Formula & Space group & System & Functional & Remark & Result \\
\hline
ScHfRuCo & F-43m & Ni substituting for Co, 1 in 8 & r2SCAN+rVV10 & - & spin polarization near the Fermi level 28.02 %; highest spin moment of any atom 1.181 μB \\
NbNi2Si2 & I4/mmm & Cu substituting for Ni, 1 in 10 & DFT (LDA) & doubtful: it includes the strain energy of another functional's geometry & substitutional energy 0.83 eV \\
ScVFe2 & P4/mmm & (110) surface, 10.3 Å film & r2SCAN+rVV10 & doubtful: a missing or small moment may come from starting with too little spin, or none & electron work function 4.20 eV \\
HfGa2-type Al$_{2}$Ti & - & Mn$_{Al}$ defect (next to 6 Al and 6 Ti), 6.25% Mn & DFT (LDA) & - & density of states within about 0.4 eV of the Fermi energy 0.552 states/eV per atom; spin polarization near the Fermi level -7.32 %; net μ$_{spin}$ per cell 1.659 μB; highest spin moment of any atom 1.892 μB \\
Mg$_{2}$SiO$_{4}$ & Cmc2$_{1}$ & Te$_{Mg}$ defect (4-fold site), 1 in 20 & DFT-r2SCAN & doubtful: the cell isn't fully relaxed & substitutional energy 9.60 eV \\
GaZnAg$_{6}$ & P4/mmm & H$_{i}^{0}$ defect, 32-atom cell & DFT-r2SCAN & - & largest displacement of a host atom 0.155 Å \\
Ga$_{4}$Ti$_{2}$Ca & I4/mmm & V$_{Ti}^{0}$ defect, 28-atom cell, from the pure elements & PET-MAD-S 1.6 (machine-learned potential) & - & defect formation enthalpy ΔH$_{f}$ 1.80 eV \\
HgPbBaO$_{2}$Br$_{2}$ & Cm & - & DFT-HSE06 & - & lattice parameter a 12.04 Å; b 4.161 Å; unit-cell parameter c 8.426 Å \\
In$_{4}$Fe$_{3}$ & C2/m & - & HSE03 & - & calculated VBM–CBM gap 0.00 eV \\
Al4Si2SeS & I-4 & - & DFT-HSE06 & - & calculated VBM–CBM gap 1.68 eV \\
Cu3AsS4 & I-42m & Rh substituting for As, 1 in 4 & WC & - & density of states within about 0.4 eV of the Fermi energy 0.279 states/eV per atom \\
MnCs$_{2}$F$_{5}$ & P4/mmm & Mg$_{Mn}$ defect, 1 in 4 & r2SCAN+rVV10 & not the ground state & net μ$_{spin}$ per cell 11 μB; highest spin moment of any atom 3.304 μB \\
Ni$_{3}$Si$_{4}$ (010) surface & C2/m & 9.0 Å film & MS1 & doubtful: it includes the strain energy of another functional's geometry & surface energy 1.89 J/m2 \\
PdRu$_{3}$Zr$_{2}$Si$_{3}$ (010) surface & Amm2 & 10.9 Å film & HSE12s & - & calculated VBM–CBM gap 0.00 eV \\
In$_{8}$IrO$_{8}$ & I4/mmm & Cd$_{In}$ defect (site 2 of 2), 1 in 16 & DFT-HSE06 & doubtful: it includes the strain energy of another functional's geometry & substitutional energy 1.57 eV \\
Ga$_{6}$InP$_{7}$ & R3 & P$_{Ga}^{0}$ defect (site 1 of 2), 28-atom cell, from the pure elements & r2SCAN+D3(BJ)-ATM & - & defect formation enthalpy ΔH$_{f}$ 3.15 eV \\